First-principles data

DFT-HSE06 run on an O vacancy with added F near the interface of amorphous Al2O3 on amorphous SiO2, 0.5 Å into the amorphous SiO2 from interface 1 (remark: one site in one model; includes a wider rearrangement of the stack; not checked against measurements) finished: binding energy (positive if bound) relative to interstitial F 4.7 Å into the amorphous SiO2, Fermi level at mid-gap of amorphous Al2O3 = 3.72 eV, fluorine binding energy with respect to interstitial F 4.7 Å into amorphous SiO2 (positive = bound), Fermi level at the conduction-band minimum of amorphous Al2O3 = 0.70 eV